DFT results

With RPBE, we obtain for Be3Mn4Si3O12S in P-43n a spin moment per Mn atom of 4.01 Bohr magnetons.

Calculations on C15 Laves phase CeIr2 with r²SCAN yield a binding energy per atom relative to free atoms of 6.90 eV atom⁻¹.

With GGA-PBEsol, we obtain for monoclinic dirubidium carbonate in #14 a formation enthalpy of -1.8 eV atom⁻¹. In experiments on Rb2CO3 (P21/c), the formation enthalpy is -269 kcal/mol (single crystal, 298 K).

Calculations on orthorhombic Ba3GeS5 in #62 with r²SCAN0 yield a formation enthalpy of -2.0 eV atom⁻¹.

With vdW-DF3-opt2, we obtain for cubic molybdenum in #229 a speed of sound for longitudinal waves of 6.52 km/s, a speed of sound (shear) of 3.45 km/s and a T_Debye of 459 K. In the lab, it shows a longitudinal speed of sound of 6.29 km/s (293 K), a transverse speed of sound of 3350 m/s (298 K) and a Debye temperature of 450 K (calorimetric, low-temperature limit).

With r²SCANh, we obtain for orthorhombic Y-211 in #62 a theoretical bandgap of 3.0 eV.

With vdW-DF2, we obtain for uvarovite garnet Ca3Cr2O12Si3 a theoretical minimum direct energy gap of 2.39 eV.

With BEEF-vdW, with its ensemble's spread, we obtain for tetragonal zinc(II) bromide in #142 a formation enthalpy of -0.9 eV atom⁻¹. Experimentally, it has a formation enthalpy of -326.9 kJ/mol (298 K).

Calculations on Cs2CdGe3S8 in P212121 with r²SCANh yield a theoretical minimum direct energy gap of 3.49 eV. As measured, Cs2CdGe3S8 (P212121) has a band gap of 3.38 eV (orthorhombic).

With LAK, we obtain for monoclinic rhodium monosilicide in #14 a formation enthalpy of -0.7 eV atom⁻¹. In the lab, RhSi (P213) shows a formation enthalpy of -122.17 kJ/mol.

Calculations on orthorhombic C3Fe7 in #62 with r²SCAN+rVV10 yield a polycrystalline shear modulus G of 94.8 GPa, an E_iso of 253 GPa, an isotropic transverse contraction ratio of 0.335, an elastic modulus C11 of 376 GPa, an elastic modulus C12 of 181 GPa and an elastic modulus C13 of 183 GPa.

With revPBE, we obtain for LiGdF4 in I41/a a spin moment per Gd atom of 6.84 Bohr magnetons.